PBE+D3(BJ) predicts that HfTaSe4 (C2/m) has a N(E) within ~0.2 eV of E_F of 0.348 states/eV per atom. PBE predicts that the (10-10) surface of GaN (11.2 Å slab) has a calculated band gap E_g of 1.5 eV. In experiments on bulk GaN (hexagonal, P63mc), the band gap is 3.4 eV. PBEsol predicts that the (100) surface of Al2NiPt (#4) (4.7 Å slab) has a N(E) within ~0.2 eV of E_F of 0.562 states/eV per atom. RPBE gives a Bi-for-Ta substitution in a sheet of MoTaSe4 (25% Bi doping) a N(E) within ~0.4 eV of E_F of 0.392 states/eV per atom. r2SCAN+rVV10 predicts that an isolated sheet of ScSb3Te6 has a VBM depth below vacuum of 5.4 eV. HSE06@PBE gives the (11-20) surface of ordered Ga0.5Al0.5N (#160) (4.7 Å slab) a calculated minimum direct band gap of 2.659 eV. PBEsol gives the (11-20) surface of AuYGe (#186) (8.8 Å slab) a vacuum work function of 3.9 eV. PET-OMAD-S (machine-learned potential) predicts that the (010) surface of MgCdZn2O4 (Amm2) (7.9 Å film) has a surface energy of 2.5 J/m2. PBE+D3 predicts that a neutral missing P atom (site 2 of 2) in B4NP3 (#25) (32 atoms/cell) (remark: doubtful) has a total spin moment per cell of 1 μB. WC predicts that Al3As2P (Cc) (remark: doubtful) has an average electron effective mass of 0.31 m_e. LDA predicts that the (100) surface of TaTiGe2Si2 (#5) (10.6 Å slab) has a vacuum work function of 4.5 eV. LDA predicts that a sheet of WSSe (P-3m1) (1 layer) (remark: doubtful) has a CBM depth below vacuum of 4.2 eV.